Computed values

1. reaction Mo((CH3)3CNH)((CH3)3CN)(NH3)* → Mo((CH3)3CNH)((CH3)3CN)(NH2)* + H* on Mo/N-terminated β-Mo2N(001): harmonic transition-state theory on RPBE//rev-vdW-DF2 (remark: the program warned about an electronic state; the barrier may be too low, as DFT didn't follow the whole path) log10(k1/s⁻¹), forward step, T = 200 °C 4.9, log10(k1/s⁻¹), forward step, T = 300 °C 6.2, log10(k1/s⁻¹), forward step, T = 400 °C 7.1, log₁₀(k_−1/s⁻¹), reverse step, per site with θ = 1 for each reacting adsorbate, T = 300 °C 3.6
2. reaction RhCp(CO)2* + O* → Rh(CO)2* + cyclo[CH(O)CHCHCHCH]* on Rh(111) precovered with 5.1 O per nm², 1.57 nm² cell: harmonic transition-state theory on optB88-vdW//rev-vdW-DF2 (remark: the same calculation in rev-vdW-DF2 missed its lab check on clean surfaces' barriers; the barrier may be too low, as DFT didn't follow the whole path; DFT didn't follow the whole path; may be too fast, as any rise to the separated fragments isn't counted) log10 of the forward rate constant in s⁻¹ at 200 °C, per site at unit coverages -10.3, log10 of the forward rate constant in s⁻¹ at 300 °C, per site at unit coverages -6.1, log10 of the forward rate constant in s⁻¹ at 400 °C, per site at unit coverages -3.2
3. loss of one O atom from adsorbed MoOF4 to the Mo(321) surface, leaving MoF4* and O*: harmonic transition-state theory on rev-vdW-DF2 (remark: this method missed its lab check on barriers; it probably has a faster way to split; no saddle, as the path falls straight to the products) log10(k1/s⁻¹), forward step, T = 200 °C 10.8, log10(k1/s⁻¹), forward step, T = 300 °C 11.1, log10(k1/s⁻¹), forward step, T = 400 °C 11.3, log₁₀(k_−1/s⁻¹), reverse step, per site with θ = 1 for each reacting adsorbate, T = 300 °C 1.7, log10 of the reactive uptake coefficient per gas-surface collision at T = 300 °C 0.0
4. CHCHCHCHC(ads) → CHCCHCHC(ads) + H(ads) on Al-terminated θ-phase CuAl2(001): harmonic transition-state theory on r2SCAN+rVV10//rev-vdW-DF2 (remark: the same calculation in rev-vdW-DF2 missed its lab check on barriers) log10(k1/s⁻¹), forward step, T = 200 °C 8.8, log10(k1/s⁻¹), forward step, T = 300 °C 9.6, log10(k1/s⁻¹), forward step, T = 400 °C 10.1, log₁₀(k_−1/s⁻¹), reverse step, per site with θ = 1 for each reacting adsorbate, T = 300 °C 7.0